Simulation summary

crystal & symmetry & functional & magnetic anisotropy constant [MJ/m³] & magnetic anisotropy energy [meV per magnetic atom] \\
\hline
La3Co2Ga2 & Immm, #71 & r²SCAN+SOC & 0.17 & 0.088 \\